{"compound": "Ca2Pd2Cu4P5", "space_group": "I4/mmm", "method": "r2SCAN meta-GGA", "real part of the dielectric function at 633 nm": 7.0, "imaginary part of the dielectric function at 633 nm": 9.1}
{"compound": "La2YCu9", "space_group": "R-3m", "method": "r2SCAN meta-GGA", "real part of the dielectric function at 633 nm": -10, "imaginary part of the dielectric function at 633 nm": 17}
{"compound": "ZnGa3Al4", "space_group": "Pmna", "method": "r2SCAN meta-GGA", "real part of the dielectric function at 633 nm": -60, "imaginary part of the dielectric function at 633 nm": 23}
{"compound": "HfZr2NbN", "space_group": "P4/mmm", "method": "r2SCAN meta-GGA", "real part of the dielectric function at 633 nm": -2.7, "imaginary part of the dielectric function at 633 nm": 21}
{"compound": "SrPd4As3", "space_group": "P4/mmm", "method": "r2SCAN meta-GGA", "real part of the dielectric function at 633 nm": -0.54, "imaginary part of the dielectric function at 633 nm": 15}
{"compound": "Ca2Cu3Si", "space_group": "P63/mmc", "method": "r2SCAN meta-GGA", "real part of the dielectric function at 633 nm": -2.0, "imaginary part of the dielectric function at 633 nm": 14}
{"compound": "6H-perovskite NaBa3Ru2O9", "method": "r2SCAN meta-GGA", "real part of the dielectric function at 633 nm": 5.2, "imaginary part of the dielectric function at 633 nm": 1.1}
{"compound": "LiRhZnSn", "space_group": "F-43m", "method": "r2SCAN meta-GGA", "real part of the dielectric function at 633 nm": -0.55, "imaginary part of the dielectric function at 633 nm": 6.7}
{"compound": "YZrGa", "space_group": "P4/nmm", "method": "r2SCAN meta-GGA", "real part of the dielectric function at 633 nm": -4.1, "imaginary part of the dielectric function at 633 nm": 14}
{"compound": "Ga3Al", "space_group": "I4/mmm", "method": "r2SCAN meta-GGA", "real part of the dielectric function at 633 nm": -64, "imaginary part of the dielectric function at 633 nm": 18}
{"compound": "CuP2", "space_group": "Pna21", "method": "r2SCAN meta-GGA", "real part of the dielectric function at 633 nm": 0.43, "imaginary part of the dielectric function at 633 nm": 10}
{"compound": "body-centered cubic lead", "method": "r2SCAN meta-GGA", "real part of the dielectric function at 633 nm": -16, "imaginary part of the dielectric function at 633 nm": 15}
{"compound": "MgGa", "space_group": "Cmcm", "method": "r2SCAN meta-GGA", "real part of the dielectric function at 633 nm": 21, "imaginary part of the dielectric function at 633 nm": 17}
{"compound": "Sc4NiPt5", "space_group": "C2/m", "method": "r2SCAN meta-GGA", "real part of the dielectric function at 633 nm": -0.16, "imaginary part of the dielectric function at 633 nm": 19}
{"compound": "Mg3IrCu", "space_group": "Cmcm", "method": "r2SCAN meta-GGA", "real part of the dielectric function at 633 nm": -8.9, "imaginary part of the dielectric function at 633 nm": 12}
{"compound": "LaPt2B2C", "space_group": "I4/mmm", "method": "r2SCAN meta-GGA", "real part of the dielectric function at 633 nm": 3.8, "imaginary part of the dielectric function at 633 nm": 14}
{"compound": "YV2B6", "space_group": "P6/mmm", "method": "r2SCAN meta-GGA", "real part of the dielectric function at 633 nm": 5.3, "imaginary part of the dielectric function at 633 nm": 21}
{"compound": "BaCu5Si2", "space_group": "Immm", "method": "r2SCAN meta-GGA", "real part of the dielectric function at 633 nm": 3.3, "imaginary part of the dielectric function at 633 nm": 10}
{"compound": "Y4Ni2In5", "space_group": "P2/m", "method": "r2SCAN meta-GGA", "real part of the dielectric function at 633 nm": -3.8, "imaginary part of the dielectric function at 633 nm": 15}
{"compound": "ZrMoC2", "space_group": "R-3m", "method": "r2SCAN meta-GGA", "real part of the dielectric function at 633 nm": 0.55, "imaginary part of the dielectric function at 633 nm": 17}
{"compound": "Na3Cl", "space_group": "P4/mmm", "method": "r2SCAN+rVV10", "real part of the dielectric function at 633 nm": -1.7, "imaginary part of the dielectric function at 633 nm": 2.8}
{"compound": "TiMn2Fe", "space_group": "F-43m", "method": "r2SCAN meta-GGA", "real part of the dielectric function at 633 nm": -0.76, "imaginary part of the dielectric function at 633 nm": 30}
{"compound": "Pd6Cu2Sb", "space_group": "C2/m", "method": "r2SCAN meta-GGA", "real part of the dielectric function at 633 nm": -9.9, "imaginary part of the dielectric function at 633 nm": 16}
{"compound": "Zr2IrZn16", "space_group": "R3m", "method": "r2SCAN meta-GGA", "real part of the dielectric function at 633 nm": 0.42, "imaginary part of the dielectric function at 633 nm": 21}
{"compound": "CoRuP", "space_group": "F-43m", "method": "r2SCAN meta-GGA", "real part of the dielectric function at 633 nm": -4.0, "imaginary part of the dielectric function at 633 nm": 16}
{"compound": "La2YbH8", "space_group": "Immm", "method": "r2SCAN meta-GGA", "real part of the dielectric function at 633 nm": 5.5, "imaginary part of the dielectric function at 633 nm": 2.2}
{"compound": "Sr2CuAu3Sn4", "space_group": "P-4m2", "method": "r2SCAN meta-GGA", "real part of the dielectric function at 633 nm": -3.3, "imaginary part of the dielectric function at 633 nm": 10}
{"compound": "Y4SnSb2Se", "space_group": "P2/m", "method": "r2SCAN+rVV10", "real part of the dielectric function at 633 nm": 6.9, "imaginary part of the dielectric function at 633 nm": 11}
{"compound": "PtCuZnAl", "space_group": "F-43m", "method": "r2SCAN meta-GGA", "real part of the dielectric function at 633 nm": -11, "imaginary part of the dielectric function at 633 nm": 2.5}
{"compound": "ordered Zr2.5Ti0.5Pd2", "space_group": "P4/mmm", "method": "r2SCAN meta-GGA", "real part of the dielectric function at 633 nm": -9.2, "imaginary part of the dielectric function at 633 nm": 14}
{"compound": "Zr2Fe3Cu", "space_group": "P63/mmc", "method": "r2SCAN meta-GGA", "real part of the dielectric function at 633 nm": -3.7, "imaginary part of the dielectric function at 633 nm": 26}
{"compound": "Y2Ir2Sn", "space_group": "Immm", "method": "r2SCAN meta-GGA", "real part of the dielectric function at 633 nm": 4.3, "imaginary part of the dielectric function at 633 nm": 13}